Computed values

PBEsol gives AgAsF4 in P4/mmm, tetragonal a formation enthalpy of -1.49 eV/atom. LDA predicts that ZrTiFe2Ir2Ga2 in I222, orthorhombic has an electronic density of states near the Fermi level (within about 0.4 eV) of 0.435 states/eV per atom. PBEsol+DMFT predicts that Sc2RuPt in Fm-3m, cubic has a highest long-lived on-site d-electron moment in the paramagnetic (PM) phase of 0.030 μ_B, a largest instantaneous d-shell magnetic moment of 1.425 μ_B and a ratio of the quasiparticle effective mass to the band mass of 1.055. AM05 predicts that Cu2Si3 in P-3m1, trigonal has a formation enthalpy of 0.18 eV/atom. SCAN predicts that Fe4Pt3Ni in Pmmm, orthorhombic has a cell volume per atom of 12.9 A^3/atom. HSE06 predicts that Mg4WTe3O16 in C2, monoclinic (ε_biax = -1% in the (001) plane) has a calculated lowest direct bandgap of 4.338 eV, an elastic strain energy of 2.128 meV atom⁻¹ and an average in-plane normal stress (+ tensile, − compressive) of -2.848 GPa. MS0 gives Pb2Cu2CoO2S2 in I4/mmm, tetragonal (remark: doubtful: it includes the strain energy of another functional's geometry) a formation enthalpy of -0.53 eV/atom. r²SCAN predicts that WCr2PtC in P4/mmm, tetragonal (with the lattice vectors of WCr2PtN) has a mean NN distance of 2.146 angstrom and an average distance from the C site to its 6 nearest neighbors of 1.987 angstrom.